Simulation summary

Formula  Case  Method  Remark  Lasting energy change (of the relaxed slab and whatever left it, at rest, over the untouched slab and the free projectile) [eV]
silicon (100) (clean p(2×2) buckled-dimer starting surface, added fluorine coverage 8.5 nm⁻²)  one impact of a neutral 25 eV Ar atom, normal incidence, aim point 0.1 Å from the highest-lying Si, line–atom distances 0.78 Å (F, 1.4 Å above top) and 0.10 Å (Si, at top), 0 K slab  r2SCAN  not checked against measurements; one trajectory, not a mean  3.56